Calculations on Si: silicon with 1 C, 2 N and 1 H added, and 1 Si removed, in charge state +1, structure 1f3f2a with r2SCAN yield an energy from the start of -0.68 eV.